Computed values

compound	system	method	remark	result
hydroxylated hexagonal La2O3(0001), with 10.0 OH per nm²	reaction O-H* + MoCl5 → O-MoCl4* + HCl at a full inhibitor layer of aniline (bound by aniline + OH* → C6H6N* + H2O; 3.3 per nm²), less one molecule per cell,, 1.20 nm² cell, gas at 10 Pa	transition-state theory on HSE06-D3(BJ)//r2SCAN+rVV10	not checked against measurements; from a constrained structure, not a true saddle; other bonds change too; the adsorbed precursor is ionized, so this holds only at about one per cell; the slab has a lower form; the surface has many forms, and lower ones may exist; the true top may be higher; with estimated vibrations	log10 of the site-normalised net rate (s⁻¹) at 250 °C, parallel reactions not considered 4.1; log10 of the site-normalised net rate (s⁻¹) at 400 °C, parallel reactions not considered 4.1; log10 of the site-normalised net rate (s⁻¹) at 550 °C, parallel reactions not considered 4.0
pristine TiN(100)	reaction Ru(EtCp)2 → C14H17Ru* + H* (by C-H scission, on the surface's metal atoms; Ru(EtCp)2 = bis(ethylcyclopentadienyl)ruthenium) at a full inhibitor layer of diethyl disulfide (bound by Et2S2 → 2 C2H5S*; 2.8 per nm²), 1.78 nm² periodic slab, gas held at 10 Pa	transition-state theory on r2SCAN+rVV10	not checked against measurements; from a constrained structure, not a true saddle; its electronic state is in doubt; the final products' energy is unknown; with estimated vibrations	log10 of the site-normalised net rate (s⁻¹) at 150 °C, parallel reactions not considered -25.6; log10 of the site-normalised net rate (s⁻¹) at 250 °C, parallel reactions not considered -20.9; log10 of the site-normalised net rate (s⁻¹) at 350 °C, parallel reactions not considered -17.6
dried amorphous SiO2, with strained, exposed Si and 1.4 free OH per nm²	reaction [C2H6N]* + Ru(tmm)(CO)3 → [C2H6N]Ru(tmm)(CO)2* + CO (Ru(tmm)(CO)3 = tricarbonyl(trimethylenemethane)ruthenium) at a full inhibitor layer of (dimethylamino)trimethylsilane (bound by SiMe3(NMe2) → SiC3H9* + C2H6N*; 0.7 per nm²), 1.45 nm² cell	r2SCAN+rVV10	not checked against measurements; an unconfirmed saddle; one patch of a glass that a learned potential made; the slab has a lower form	energy of the transition state with respect to the separated reactants 1.55 eV; ΔE‡ (from the adsorbed state) 2.30 eV
amorphous TiO2 with 4.1 OH per nm², carrying the product of O-H* + Ru(acac)3 → O-Ru(acac)2* + Hacac	reaction Ru(acac)2* + H2 → RuH(acac)* + Hacac, slab cell with a surface area of 1.46 nm²	r2SCAN+rVV10	not checked against measurements; one patch of a glass that a learned potential made; the precursor's own reaction is doubtful; the saddle covers only part of the step	ΔE‡ (from the adsorbed state) 1.46 eV; energy of the transition state with respect to the separated reactants 1.32 eV
germanium (100) surface, 2×1 dimer reconstruction, with one hydrogen atom on each dimer atom	MoF6 adsorbed, slab cell with a surface area of 1.28 nm²	HSE06-D3(BJ)//r2SCAN+rVV10	not checked against measurements; an electron probably moves on adsorption; its electronic state is in doubt	molecular ΔE_ads (negative for binding) -0.68 eV
Si-OH/Ge-H-terminated Si₀.₅Ge₀.₅(100), every dimer having OH on its Si and H on its Ge, on alternate sides of the row	reaction Ru(EtCp)2 → Ru(EtCp)* + EtCp* (with further changes of bonds, opening one of the surface's Si-Ge bonds; Ru(EtCp)2 = bis(ethylcyclopentadienyl)ruthenium), slab cell with a surface area of 1.22 nm²	rev-vdW-DF2//r2SCAN+rVV10	r2SCAN+rVV10 missed its lab check on barriers; a higher saddle may lie on the way; one random arrangement of the alloy	ΔE‡ (from the adsorbed state) 3.23 eV; energy of the transition state with respect to the separated reactants 2.33 eV
bare W(110)	reaction Hf(NMe2)4 → C8H23HfN4* + H* (by C-H scission; Hf(NMe2)4 = tetrakis(dimethylamido)hafnium) at a full inhibitor layer of (3-aminopropyl)triethoxysilane (bound by APTES → SiC7H18NO2* + C2H5O*; 1.3 per nm²), 1.48 nm² cell	r2SCAN+rVV10	the reference layer relaxed to a lower form	TS bond length of the reacting C–H pair 1.73 Å; TS bond length of the reacting H–W pair 1.94 Å; TS bond length of the reacting C–W pair 2.75 Å
a-Ta₂O₅:OH (4.7 per nm²) with Mo(cht)(CO)₂* from the Mo(cht)(CO)₃ → Mo(cht)(CO)₂* + CO step	reaction Mo(cht)(CO)2* + H2 → MoH(CO)2(cht·H)* (with further changes of bonds), 1.27 nm² periodic slab, gas held at 10 Pa	transition-state theory on rev-vdW-DF2//r2SCAN+rVV10	not checked against measurements; a higher saddle may lie on the way; one patch of a glass that a learned potential made; other bonds change too; the slab has a lower form	base-10 logarithm of the unimolecular rate constant from the adsorbed state in s⁻¹ at 250 °C -3.9
HfO₂(1̄11) (monoclinic, chlorinated, terminal Cl 2.3/nm², bridging Cl 6.9/nm²)	reaction Cl* + Hf(MeCp)2Me(OMe) → OMe* + Hf(MeCp)2MeCl (Hf(MeCp)2Me(OMe) = methoxo(methyl)bis(methylcyclopentadienyl)hafnium), slab cell with a surface area of 1.31 nm²	r2SCAN+rVV10	includes the strain of a crowded layer	newly formed O-Hf bond length in the product 1.92 Å
clean Cu(111)	reaction HfCpCl3 → Hf(C5H5)Cl2* + Cl* (HfCpCl3 = trichloro(cyclopentadienyl)hafnium) at a full inhibitor layer of acetic acid (bound by AcOH → C2H3O2* + ½ H2; 6.7 per nm²), less one molecule per cell,, slab cell with a surface area of 1.48 nm²	rev-vdW-DF2//r2SCAN+rVV10	not checked against measurements; the inhibitors move aside, over an unknown barrier; the top may be a constrained point on the way into the layer	energy of the transition state with respect to the separated reactants -0.52 eV; inhibitor-induced shift in transition-state energy (inhibited minus uninhibited surface, each at its best site) 0.06 eV
clean Rh(111)	reaction Ru(EtCp)2 → C14H17Ru* + H* (by C-H scission; Ru(EtCp)2 = bis(ethylcyclopentadienyl)ruthenium) at a full inhibitor layer of (dimethylamino)trimethylsilane (bound by SiMe3(NMe2) → SiC5H14N* + ½ H2; 2.0 per nm²), less one molecule per cell,, 0.99 nm² periodic slab, gas held at 10 Pa	transition-state theory on rev-vdW-DF2//r2SCAN+rVV10	not checked against measurements; crowded by its periodic images; its electronic state is in doubt; r2SCAN+rVV10's magnetism here may be an artefact; with estimated vibrations	Arrhenius activation energy of the reaction from the adsorbed state at 250 °C 0.48 eV; base-10 logarithm of the unimolecular rate constant from the adsorbed state in s⁻¹ at 250 °C 8.4
clean c-TaN(100), distorted	MoO2Cl2 adsorbed on a full inhibitor layer of (dimethylamino)trimethylsilane (bound by SiMe3(NMe2) → SiC5H14N* + ½ H2; 1.9 per nm²), less one molecule per cell,, 1.54 nm² periodic slab, gas held at 10 Pa	transition-state theory on optB88-vdW//r2SCAN+rVV10	not checked against measurements; a better pose may have been missed; its electronic state is in doubt; the ideal slab's distortion is peculiar to this cell; with estimated vibrations	log₁₀ of the equilibrium fractional surface coverage of the undissociated molecule at 400 °C, reactions excluded 0.0